TaVW4Mo2 (P-4m2), neutral tungsten vacancy defect (Va(W)) (site 3 of 3), 32 atoms/cell
functional: TM
electronic density of states near the Fermi level (within about 0.4 eV): 0.609 states/eV per atom

V2Pt3(110) surface (I4/mmm), film thickness 7.6 Å
functional: HSE06
electronic density of states near the Fermi level (within about 0.2 eV): 0.735 states/eV per atom

YScMn2CSi2(010) surface (Cm), film thickness 5.5 Å
functional: PBEsol
specific surface energy: 2.3 J/m2

Nb4VN5 (P-6m2), neutral hydrogen interstitial (H(i)), 40-atom cell, chemical potentials of the pure elements
functional: HSE06
remark: doubtful: it includes the strain energy of another functional's geometry
ΔEf: 0.8 eV

HfAgGe2(100) surface (P4/nmm), film thickness 9.6 Å
functional: r2SCAN
electronic density of states near the Fermi level (within about 0.2 eV): 0.554 states/eV per atom

In3GaTe2Se2 (Pm), atomically thin sheet, 1-layer
functional: HSE12
calculated lowest direct band-gap energy E_dir: 2.207 eV

Mg2PbSiP4 (I-4)
functional: r2SCAN
aggregate shear-wave velocity VS: 2.934 km s⁻¹
Debye temperature (elastic): 340.6 K

SrPd2P4 (I4/mmm)
functional: optB88-vdW
formation energy: -0.6 eV per atom

α-silver aluminium oxide, copper-for-aluminum substitution (Cu(Al)), substitution level 1/7
functional: HSE06
calculated energy gap between occupied and unoccupied states: 1.764 eV
net spin magnetization integrated over the cell: 2 μB
maximum spin magnetic moment on a single atom: 0.976 μB

Ba2AuSn3 (Fmmm), platinum-for-gold substitution (Pt(Au)), substitution level 1/4
functional: r2SCAN
electronic density of states near the Fermi level (within about 0.4 eV): 0.386 states/eV per atom

Y3C2(11-20) surface (R-3m), film thickness 3.6 Å
functional: vdW-DF3-opt2
workfunction: 2.4 eV

Ba2IrNiZn6 (R-3m), (11-20) surface, 13.2 Å film
functional: PBEsol
specific surface energy: 1.0 J/m2

W5Al (C2/m)
functional: SevenNet-0 (machine-learned potential)
arithmetic mean of the Voigt and Reuss shear moduli: 38.55 GPa
modulus of elasticity (Hill average): 110.7 GPa
highest phonon frequency at q = 0 for the cell used in the calculation: 304.1 cm⁻¹
Poisson's ratio (Voigt–Reuss–Hill average): 0.436
vL (polycrystal): 4.554 km s⁻¹
aggregate shear-wave velocity VS: 1.534 km s⁻¹

calcium metagermanate (CaGeO3) (R-3), neutral calcium vacancy defect (Vac(Ca)), 40 atoms/cell
functional: BLYP
net spin magnetization integrated over the cell: 2 μB
maximum spin magnetic moment on a single atom: 0.355 μB

TiNb(110) surface (P4/mmm), film thickness 9.7 Å
functional: HSE06
remark: doubtful: it includes the strain energy of another functional's geometry
specific surface energy: 2.2 J/m2

Al2BP2As(100) surface (I-4m2), film thickness 7.3 Å
functional: r2SCAN
average nearest-neighbour interatomic distance: 2.181 Å
slab thickness d between the centres of the outermost atoms: 6.010 Å
separation of the closest pair of atoms: 1.927 Å

Co2Ni2GeSi3 (Pm)
functional: mBEEF
electronic density of states near the Fermi level (within about 0.4 eV): 0.298 states/eV per atom

Ti2TaMoC3 (P-1)
functional: HISS+SOC
electronic density of states near the Fermi level (within about 0.4 eV): 0.319 states/eV per atom

BaZnTiSe4(100) surface (P4/nbm), film thickness 16.3 Å
functional: HSE06
specific surface energy: 0.2 J/m2

Ge4Bi3SbS4Te6 (Cm)
functional: rev-vdW-DF2
average distance from Bi to its 3 nearest neighbors: 2.857 Å
average distance from Sb to its 3 nearest neighbors: 2.981 Å

TiGeN2O (Cc)
functional: HSE06
formation energy: -1.2 eV per atom

La5YAg4 (P4/mmm)
functional: MS0
electronic density of states near the Fermi level (within about 0.2 eV): 0.951 states/eV per atom

BaSrF2, (11-20) surface slab, ca. 9 Å thick, in the ordered crystal's own setting
functional: PBEsol
workfunction: 2.2 eV

RhHg2 (P4/mmm)
functional: r2SCAN+SOC
electronic density of states near the Fermi level (within about 0.4 eV): 0.388 states/eV per atom

HfGeSiN4 (I212121), antimony-for-silicon substitution (Sb(Si)), substitution level 1/4
functional: GAM
remark: doubtful: it relaxed to a cell whose proportions differ from the given one's by over 8%
calculated maximum gap around the Fermi energy: 1.097 eV
calculated energy gap between occupied and unoccupied states: 0.000 eV

Sc6Sn2S (P-3m1)
functional: PBEsol
formation energy: -0.8 eV per atom

CaScAsO (Pmma), sulfur-for-oxygen substitution (S(O)), substitution level 1/8
functional: PBEsol
energy of substitution: 3.6 eV

zirconium(IV) selenide (ZrSe2) (C2/m), chlorine-for-selenium substitution (Cl(Se)), substitution level 1/24
functional: HSE06+D3(BJ)
calculated maximum gap around the Fermi energy: 0.601 eV
calculated energy gap between occupied and unoccupied states: 0.000 eV
lab value: undoped ZrSe2 (1T, P-3m1): band gap = 1.1 eV

Ag2SnTe3 (Cmc21)
functional: LDA
remark: doubtful: it includes the strain energy of another functional's geometry
formation energy: 0.0 eV per atom

r-TiAl2(001) surface, film thickness 6.0 Å
functional: MACE-MPA-0 (machine-learned potential)
specific surface energy: 1.7 J/m2

CaV2O5 (P21/m), Li substituting for Ca, 1 in 4
functional: r2SCAN+rVV10
energy of substitution: 3.2 eV

YScCu2Ga2(11-20) surface (P-3m1), film thickness 6.4 Å
functional: HSE12
workfunction: 4.2 eV